Calculated properties

1. (101) surface of α-cristobalite SiO$_2$ with a single-silanol density of 4.9 nm⁻², C atom (in C2H6ClSi; bonded to 3 H and Si; one of 2 alike) of the adsorbed product of the step O-H* + SiMe3Cl → O-SiMe2Cl* + CH4, adsorbate coverage of 0.61 per nm²: r2SCAN+rVV10 (remark: the product may have lower forms) C–H bond length 1.09 Å, C–Si bond length 1.84 Å, height h above the top non-H atom of the adsorbate-free slab 1.6 Å
2. HfO$_2$(-111) (monoclinic, fluorinated, F coverage 18.3 nm⁻²), C atom (bonded to 3 H and C; one of 2 alike) of intact adsorbed acetylacetone (enol), adsorbate coverage of 0.76 per nm²: r2SCAN+rVV10 (remark: the surface is metastable, as it has a lower form; a bond of the surface opens) C–H bond length 1.09 Å, carbon–carbon bond length 1.49 Å, height h above the top non-H atom of the adsorbate-free slab 2.4 Å
3. clean Rh(111) surface, C atom (in C2H6ClSi; bonded to 3 H and Si; one of 2 alike) of reacted SiMe2Cl2 (split into C2H6ClSi (on Rh) and Cl (on Rh)), adsorbate coverage of 1.01 per nm²: r2SCAN+rVV10 (remark: other products may be lower) C–H bond length 1.09 Å, C–Si bond length 1.87 Å, height h above the top non-H atom of the adsorbate-free slab 3.5 Å
4. β-Si3N4(0001) with 6.0 NH2 and 6.0 NH per nm², C atom (in C9H24HfN3; bonded to 3 H and C; one of 3 alike) of the adsorbed product of the step N-H* + Hf(NEtMe)4 → N-Hf(NEtMe)3* + HNEtMe, coverage 0.67 per nm²: r2SCAN+rVV10 (remark: the product may have lower forms) C–H bond length 1.09 Å, carbon–carbon bond length 1.53 Å, height h above the top non-H atom of the adsorbate-free slab 3.2 Å
5. am-Al$_2$O$_3$ with a surface OH concentration of 7.2 per nm², C atom (bonded to 3 H and Si; C-Si 1.84 Å) of intact adsorbed SiMe2(NMe2)2, adsorbate coverage of 0.90 per nm²: r2SCAN+rVV10 (remark: one small patch, and a learned potential made the glass; the surface is metastable, as it has a lower form) C–H bond length 1.09 Å, height h above the top non-H atom of the adsorbate-free slab 0.2 Å
6. clean Mo(110) surface, C atom (bonded to 3 H and C) of intact adsorbed EtOH, adsorbate coverage of 0.89 per nm²: r2SCAN+rVV10 C–H bond length 1.09 Å, carbon–carbon bond length 1.50 Å, height h above the top non-H atom of the adsorbate-free slab 3.9 Å
7. Ru(0001) with 1 ML of H in fcc sites, C atom (in C6H16N, which has no bond to the surface; bonded to 2 H, N and C; one of 3 alike) of reacted NEt3 (turned into C6H16N (with H from the slab, with no bond to the surface)), adsorbate coverage of 0.99 per nm²: r2SCAN+rVV10 (remark: other products may be lower) C–H bond length 1.09 Å, C–N bond length 1.51 Å, carbon–carbon bond length 1.51 Å, height h above the top non-H atom of the adsorbate-free slab 4.0 Å
8. (OH + H)/Si(100)-(2×1) (one pair per dimer, all OH on one side of the row), C atom (bonded to 3 H and C; one of 3 alike) of intact adsorbed GaEt3, adsorbate coverage of 0.85 per nm²: r2SCAN+rVV10 C–H bond length 1.09 Å, carbon–carbon bond length 1.53 Å, height h above the top non-H atom of the adsorbate-free slab 2.4 Å
9. bare AlN (10-10) substrate, C atom (bonded to H and 2 C, and to Al of the surface; one of 2 alike) of intact adsorbed RuCp2, adsorbate coverage of 1.08 per nm²: r2SCAN+rVV10 (remark: partly dissociated, with a bond stretched by over 18%) C–H bond length 1.09 Å, shortest C–C bond 1.41 Å, length of the longest carbon–carbon bond 1.44 Å, C–Al bond length to the surface 2.31 Å, height h above the top non-H atom of the adsorbate-free slab 2.3 Å
10. clean Ir(111) surface, C atom (in CH3; bonded to 3 H, and to Ir of the surface) of the adsorbed product of the step InMe3 → InMe2* + Me*, adsorbate coverage of 0.98 per nm²: r2SCAN+rVV10 (remark: the product may have lower forms) C–H bond length 1.09 Å, C–Ir bond length to the surface 2.11 Å, height h above the top non-H atom of the adsorbate-free slab 2.2 Å
11. clean W(110) surface, C atom (in C6H5S; bonded to H and 2 C, and to W of the surface; C-C 1.44 Å, C-surface W 2.53 Å; one of 2 alike) of reacted PhSH (split into C6H5S (on W) and H (on W)), adsorbate coverage of 0.88 per nm²: r2SCAN+rVV10 (remark: other products may be lower) C–H bond length 1.09 Å, height h above the top non-H atom of the adsorbate-free slab 2.2 Å
12. bare RuAl (110) substrate, C atom (in CH3Si; bonded to 3 H and Si) of reacted SiMeCl3 (split into CH3Si (on Al and Ru) and 3 × Cl (on Al and Ru)), adsorbate coverage of 1.00 per nm²: r2SCAN+rVV10 (remark: other products may be lower) C–H bond length 1.09 Å, C–Si bond length 1.86 Å, height h above the top non-H atom of the adsorbate-free slab 3.7 Å